Q: What does PBEsol give for the band of the O-H stretch of weakly hydrogen-bonded OH bonded to Si (the higher in wavenumber of 2 such; 4 modes per cell) at the reacting site after the step O-H* + MoOCl4 → O-MoOCl3* + HCl on SiO2(101) (α-cristobalite, 4.9 single silanols/nm²) (supercell cross-section 1.6 nm²) (remark: not checked against measurements; the product may have lower forms; rough, from few k-points)?
A: The infrared intensity (per cell, summed over both in-plane directions) is 1200 km/mol.

Task: estimate the PBEsol result for the band of the wag of NH2 bonded to Si (mixed with the Si-N stretch of NH2 bonded to Si; 2 modes per cell) at the reacting site after the step N-H* + HfCl4 → N-HfCl3* + HCl on Si(100)-(2×1), with one NH2 and one H on each dimer, and every NH2 on the same side of the row (1.2 nm² cell) (remark: not checked against measurements; the product may have lower forms; rough, from few k-points).
Answer: infrared intensity (per cell, summed over both in-plane directions) 160 km/mol